Q: What does a mean-field microkinetic model on rev-vdW-DF2 (worse than guessing on published processes) give for thermal ALD of Cu on the (111) surface of Cu from Cu(P(CH3)3)(C5H5), then (CH3)2NNH2 (doses: 10 Pa for 2 s then 100 Pa for 10 s, with 5 s purges) (remark: this model missed its lab check; the precursor already loosens a ligand as it lands; the model has no sink for the precursor's carbon, so any that stays limits growth; no sign that the precursor is stable; the precursor may go on decomposing, so the real window may end far lower; the film may be impure)?
A: The highest temperature of the ALD window (scanned from 50 to 400 °C) is 350 °C.

Q: What does a mean-field microkinetic model on rev-vdW-DF2 (worse than guessing on published processes) give for the CpRh(η4-C4H6)/O2 thermal ALD process for Rh on Rh(100) (doses: 10 Pa for 2 s then 100 Pa for 10 s, with 5 s purges) (remark: this model missed its lab check; the precursor already loosens a ligand as it lands; the model has no sink for the precursor's carbon, so any that stays limits growth; no sign that the precursor is stable; saturation is unsure, as dense layers rebuild the surface; the precursor may go on decomposing, so the real window may end far lower; the film may be impure)?
A: The highest temperature of the ALD window (scanned from 50 to 400 °C) is 400 °C.